| Formula | Space group | Theory | Result |
|---|---|---|---|
| γ-Na2ZrF6 | - | PBE0 | high-frequency dielectric constant ε_∞ 1.99; lowest zone-centre optical mode frequency 33 cm-1; wavenumber of the highest vibrational mode at the Brillouin zone center with TO–LO splitting 609 cm-1 |
| brüggenite (Ca(IO3)2·H2O) | - | r²SCAN0 | high-frequency dielectric constant ε_∞ 3.02; lowest zone-centre optical mode frequency 38 cm-1; wavenumber of the highest vibrational mode at the Brillouin zone center with TO–LO splitting 3763 cm-1 |
| LaTa7O19 | P-6c2 | r²SCANh | high-frequency dielectric constant ε_∞ 4.84; lowest zone-centre optical mode frequency 42 cm-1; wavenumber of the highest vibrational mode at the Brillouin zone center with TO–LO splitting 1008 cm-1 |
| K3Ca2SbO6 | #12 | r²SCAN0 | high-frequency dielectric constant ε_∞ 2.91; lowest zone-centre optical mode frequency 84 cm-1; wavenumber of the highest vibrational mode at the Brillouin zone center with TO–LO splitting 617 cm-1 |
| FeZrSbO6 | P21/c | HSE06, on the structure from r²SCAN | high-frequency dielectric constant ε_∞ 4.61 |
| Sc3Ga5O12 | #230 | r²SCANh | high-frequency dielectric constant ε_∞ 3.97; lowest zone-centre optical mode frequency 88 cm-1; wavenumber of the highest vibrational mode at the Brillouin zone center with TO–LO splitting 811 cm-1 |
| Ba(O2)2 | #2 | PBE0 | high-frequency dielectric constant ε_∞ 2.49; lowest zone-centre optical mode frequency 34 cm-1; wavenumber of the highest vibrational mode at the Brillouin zone center with TO–LO splitting 1283 cm-1 |
| YAgTe2 | #113 | r²SCAN | high-frequency dielectric constant ε_∞ 9.74 |